Computed values

Calculations on an N vacancy near the interface of Si3N4 on Si(001) (2.1 Å into the amorphous Si3N4 from interface 1, at a site bonded to 3 Si) with DFT-HSE06 (remark: one site in one model; this method missed its lab check) yield an ε_vert(+1→0) − EV(Si) of 1.29 eV, a lattice relaxation energy following the vertical +1 → 0 transition of 0.70 eV, an ε_vert(0→+1) − EV(Si) of -0.04 eV, a lattice relaxation energy following the vertical 0 → +1 transition of 0.63 eV and a total mass-weighted displacement, +1/0 of 1.9 amu^½ Å.
Calculations on the reaction ZrCl4 → ZrCl3* + Cl* at a full inhibitor layer of butanethiol (bound by BuSH → C4H9* + S* + ½ H2; 2.7 per nm²) on clean (110) facet of W (1.48 nm² cell) with optB88-vdW//r²SCAN+rVV10 (remark: not checked against measurements; the inhibitors move aside, over an unknown barrier) yield a ΔEr for forming the adsorbed products from the non-interacting reactants of -0.96 eV.
Calculations on an isolated neutral Os–Pt atom pair (lowest electronic state found, head-on collision, by centre-of-mass energy) with scalar-relativistic MP2 (remark: not checked against measurements; lacks spin-orbit coupling, which matters here; far from CCSD(T), as second order isn't enough) yield a r_min at 3 eV of 1.757 angstrom and a r_min at 10 eV of 1.624 angstrom.
Calculations on a coherent epitaxial Ta film on Pd(100) with rev-vdW-DF2 (remark: the same calculation in r2SCAN+rVV10 missed its lab check on wetting) yield an energy per atom to add ML 1, referenced to strain-free bulk metal (negative if wetting) of 0.21 eV, a ΔEf (ML 2) per atom vs. unstrained bulk metal of -0.36 eV, a ΔEf (ML 3) per atom vs. unstrained bulk metal of 0.31 eV, an energy per unit area to cover the bare substrate with one monolayer taken from the bulk metal of 0.45 J/m^2, a binding energy per atom of the first monolayer relative to free atoms (positive = bound) of 8.04 eV and an energy cost per atom of placing the first monolayer in the second layer, with the substrate's top layer above it of -1.46 eV.
Calculations on the exchange of a host Ag atom with a neighboring Ag vacancy in silver (space group Fm3̄m) (2.9 Å jump with fractional vector 0, 0.5, 0.5) with LAK + a wind-force scattering model (remark: the same calculation in r2SCAN missed its lab check) yield an electron-wind coefficient K = Z*_wind ρ for current along the jump (negative for a push along the electron flow) of -63 μΩ cm.
With LDA on r²SCAN+rVV10 geometries, we obtain for a freestanding HfO₂ membrane with (010) faces and 2 cation layers, derived from the antipolar orthorhombic Pbca polymorph (indexed on a 10.0 × 5.2 × 5.0 Å cell, bare) (remark: not checked against measurements; the film left that phase as it relaxed, and what it became depends on the search) a slab energy in excess of the bulk crystal divided by the total area of both surfaces of 1.564 J/m^2, an excess energy over the monoclinic bulk crystal (space group P21/c) of 1256.8 meV per cation and a size of the vacuum-level shift from one face to the other of 0.00 eV.
With DFT-r2SCAN, we obtain for the F-C pair (FO–CO) in bixbyite indium oxide (space group Ia3̄) (charge +1, atom: In with 4 O at 2.16 to 2.26 Å, 1 C at 2.20 Å and 1 F at 2.44 Å, 2.2 Å from the defect) a ground-state Bader charge of In of 1.71 e and a Bader charge difference Δq of In (defective minus pristine crystal) of -0.23 e.
With DFT-r2SCAN, we obtain for one N atom replacing one O atom in amorphous In-Ga-Zn oxide (In:Ga:Zn atomic ratio 5:1:6) (at an O site originally bonded to Zn at 1.99 Å, In at 2.05 Å, Zn at 2.12 Å, In at 2.31 Å) (remark: a learned potential made the glass; not checked against measurements, and a related check on crystals missed; a single hole may be bound too weakly; one site in one model; the holes would rather be in the valence band) a (0/1+) level's depth below the conduction band minimum of 1.12 eV and a (0/1+) level relative to the valence band maximum of -0.02 eV.
With HSE06-D3(BJ)//r²SCAN+rVV10, we obtain for the reaction O-AlEt2* + H → O-AlEt(CH2CH2)* + H2 (hydrogen abstraction by a radical; following O-H* + AlEt3 → O-AlEt2* + C2H6; the grafted Al is bonded to one O and one OH of the surface) on α-cristobalite SiO2(101) with 4.9 single silanols per nm² (1.63 nm² cell) (remark: not checked against measurements; no other adsorption site was searched) an initial-state adsorption energy ΔE_ads (negative if energetically favourable) of 0.04 eV.
Calculations on hydrogen at the Σ7 (321)[1̄11] symmetric tilt grain boundary in body-centered cubic molybdenum (one solute atom per 0.93 nm²) with DFT-r2SCAN (remark: this method missed its lab check) yield an E_seg,min (from a bulk Mo interstitial site, negative if bound) of -0.81 eV.
With r²SCAN+rVV10, we obtain for EtSH adsorbed on β-Si3N4(0001) with 6.0 F and 6.0 NH per nm² (coverage 0.67 per nm², intact) a net Bader charge of the adsorbate of 0.05 e and an adsorption-induced vacuum level shift of -0.29 eV.
Calculations on the activated complex in the gas-phase protolytic reaction NbCl₅ + CH₃CH(CH₃)OH → Nb(CH₃CH(CH₃)O)Cl₄ + HCl (singlet path) with ωB97X-D3(BJ) yield a length of the forming H–Cl bond of 1.45 angstrom and a MBO(H···Cl) for the bond being formed of 0.64.
With RPBE on r²SCAN+rVV10 geometries, we obtain for one K atom on suspended graphene with a H-saturated double vacancy, each of its 4 edge atoms bearing one H (remark: the same calculation in r2SCAN+rVV10 missed its lab check) a depth of the deepest binding site below the free-atom energy (positive if bound) of 0.99 eV, a saddle-point energy for permeation relative to the free atom of 3.29 eV, an energy at the most stable site relative to an adatom on the pristine sheet of -0.11 eV and an ETS for penetration vs. adatom on the pristine sheet of 4.17 eV.
With B2GP-PLYP-D3(BJ)//ωB97X-D3(BJ), we obtain for the gas-phase dissociative ionization e⁻ + (CF3)2C=CH2 → (CF3)2CCH + H⁺ + 2 e⁻ (parent molecule: hexafluoroisobutene) (remark: this method's mean absolute error is over its lab check's limit) a thermodynamic threshold (T = 0 K) of 18.39 eV.
Calculations on tricarbonyl(1,3-cyclohexadiene)ruthenium adsorbed on a full inhibitor layer of butanal (bound by butanal → C4H7O* + ½ H2; 3.8 per nm²), less one molecule per cell, on bare Ru(0001) (1.57 nm² cell) with r²SCAN+rVV10 (remark: not checked against measurements; it binds more strongly between the inhibitors; the inhibitors move aside, over an unknown barrier) yield an adsorption energy for molecular (undissociated) adsorption, negative if favourable of -0.74 eV.
With rev-vdW-DF2, we obtain for adsorbed layer of F atoms on Si-terminated C54-TiSi₂(111) (1.36 nm² cell) (remark: not checked against measurements; the surface itself rearranges; may be far too high, as forms that rebuild the surface were set aside) a ΔEf per adsorbate at 15.4 nm^-2 vs. F₂(g), mean of -3.93 eV and a ΔEf per adsorbate at 17.6 nm^-2 vs. F₂(g), mean of -3.89 eV.